Calculations on Si-terminated C49 TiSi2(110) with a flat, clean surface (cut with its top layer 0.50 Å above the next (Ti) layer, primitive surface cell) with PBEsol + Boltzmann transport (remark: the same calculation in r2SCAN missed its lab check on pure metals; a lower electronic state was found but not used) yield a diffuse scattering fraction 1 - p (0 for specular scattering) of 0.851, a dρ/d(1/t) per surface in the thick-film limit, averaged over transport directions of 46.36 μΩ cm nm, a Δρ·d per surface, thick-film limit, I ∥ [001] of 24.81 μΩ cm nm, a Δρ·d per surface, thick-film limit, I ∥ [1-10] of 67.91 μΩ cm nm, a non-specularity 1 − p of electron scattering, unrelaxed geometry (0 if specular) of 0.844 and a resistivity increase due to surface scattering times film thickness, per surface, for thick films with specularity set to zero of 54.47 μΩ cm nm.